DFT results

SrAu4Cd2 (I4/mmm) by DFT-r2SCAN => permittivity at 633 nm (ε1) -13, permittivity at 633 nm (ε2) 28
MoPd4Cu (Pmmm) by DFT-r2SCAN => permittivity at 633 nm (ε1) -7.8, permittivity at 633 nm (ε2) 37
Ag2MgGaTe4 (I-4) by r2SCAN+rVV10 => permittivity at 633 nm (ε1) 6.2, permittivity at 633 nm (ε2) 0.96
SrCaMg2Ni (P4/mmm) by DFT-r2SCAN => permittivity at 633 nm (ε1) -3.3, permittivity at 633 nm (ε2) 14
CaGaGe (P6_3/mmc) by DFT-r2SCAN => permittivity at 633 nm (ε1) 12, permittivity at 633 nm (ε2) 20
Y2HfNbN4 (P2/m) by DFT-r2SCAN => permittivity at 633 nm (ε1) -7.1, permittivity at 633 nm (ε2) 5.9
NdCuSb2 (P4/nmm) by DFT-r2SCAN => permittivity at 633 nm (ε1) 4.9, permittivity at 633 nm (ε2) 16
LaPtGaAl2 (I4mm) by DFT-r2SCAN => permittivity at 633 nm (ε1) -5.1, permittivity at 633 nm (ε2) 21